{"formula": "Hf4PbGeAs6", "sg": "I-42m", "xc": "HSE06", "atomic volume [Å3/atom]": 20}
{"formula": "BeCd2SeTe2", "sg": "Imm2", "xc": "PBEsol", "atomic volume [Å3/atom]": 28}
{"formula": "HgTl2PbBr4", "sg": "C2/m", "case": "(010) in-plane biaxial strain of -0.75%", "xc": "PET-OMat-S (machine-learned potential)", "atomic volume [Å3/atom]": 37}
{"formula": "SrBiF5", "sg": "C2/c", "xc": "SOGGA", "atomic volume [Å3/atom]": 14}